DFT results

a 5-atom Ir cluster on α-cristobalite SiO2(101) with 4.9 F per nm², lowest form found, unreacted with the surface by r2SCAN+rVV10 (remark: this method missed its lab check; rests on an intact structure that is metastable against reacting with the surface) -> fragmentation energy into adsorbed clusters of 3 and 2 atoms 5.01 eV
a 5-atom Ru cluster on bare RuO2(110), lowest form found, unreacted with the surface by GGA-PBEsol (remark: the same calculation in r2SCAN+rVV10 missed its lab check; rests on an intact structure that is metastable against reacting with the surface; the slab's magnetism may be an artefact) -> fragmentation energy into adsorbed clusters of 3 and 2 atoms 2.17 eV